1. ReV3 (Fm-3m): r²SCAN shear modulus 60 GPa, Young's modulus 165 GPa
2. TiWAu (P4/nmm): r²SCAN shear modulus 87 GPa, Young's modulus 228 GPa
3. Pb4InTe5 (I4/mmm): r²SCAN shear modulus 23 GPa, Young's modulus 59 GPa
4. Br4Ca (P-1): r²SCAN shear modulus 8 GPa, Young's modulus 21 GPa
5. CuN2Ti4 (Cmcm): r²SCAN shear modulus 122 GPa, Young's modulus 305 GPa
6. AsPdS (P2_13): r²SCAN shear modulus 42 GPa, Young's modulus 111 GPa
7. Mg2N3Nb (Cmc2_1): r²SCAN shear modulus 52 GPa, Young's modulus 137 GPa
8. CrLaO6P (Cc): r²SCAN+U shear modulus 64 GPa, Young's modulus 172 GPa
9. CuLaTe2 (P2_1/c): r²SCAN shear modulus 26 GPa, Young's modulus 67 GPa
10. BCo4Tb (P6/mmm): r²SCAN shear modulus 77 GPa, Young's modulus 200 GPa
11. AgZnPS4 (Pna21): r²SCAN shear modulus 22 GPa, Young's modulus 55 GPa
12. Co3(C2O4)(SeO3)2 (C2/m): r²SCAN+U shear modulus 29 GPa, Young's modulus 76 GPa
13. MgInGaTe4 (I-4): r²SCAN shear modulus 16 GPa, Young's modulus 39 GPa
14. IrTaTi4 (C2/m): r²SCAN shear modulus 65 GPa, Young's modulus 172 GPa
15. calcium sulfosilicate (Pnma): r²SCAN shear modulus 41 GPa, Young's modulus 104 GPa
16. Mg2O6SbV (R3): r²SCAN+U shear modulus 90 GPa, Young's modulus 233 GPa
17. Ca3Ga2Ge4O14 (C2): r²SCAN shear modulus 43 GPa, Young's modulus 115 GPa
18. Be2Ir2Mg (P4/mbm): r²SCAN shear modulus 108 GPa, Young's modulus 274 GPa
19. BaMnO7P2 (P-1): r²SCAN+U shear modulus 28 GPa, Young's modulus 72 GPa
20. In9Ir4La11 (Cmmm): r²SCAN shear modulus 28 GPa, Young's modulus 73 GPa
21. AgGaZn (P3m1): r²SCAN shear modulus 15 GPa, Young's modulus 42 GPa
22. Ti2GaSi3 (Amm2): r²SCAN shear modulus 108 GPa, Young's modulus 256 GPa
23. AlTi3N2 (P63/mmc): r²SCAN shear modulus 137 GPa, Young's modulus 332 GPa
24. OZn2Zr4 (Fd-3m): r²SCAN shear modulus 60 GPa, Young's modulus 156 GPa